Computed values

| Formula | Space group | Case | Method | Remark | Result |
|---|---|---|---|---|---|
| hafnium metal | P6₃/mmc, #194 | Pb solute atom at an Hf lattice site near the I2 SF on (0001) | RPBE on r2SCAN geometries | not checked against measurements | segregation energy (on the site nearest the fault plane, negative if bound) -0.508 eV |
| titanium | P6₃/mmc, #194 | Ru solute atom at an Ti lattice site near the I2 SF on (0001) | r2SCAN | not checked against measurements; a lower structure may be missing | segregation energy (on the site nearest the fault plane, negative if bound) 0.006 eV; segregation energy (on the lowest site near the fault, negative if bound) -0.164 eV |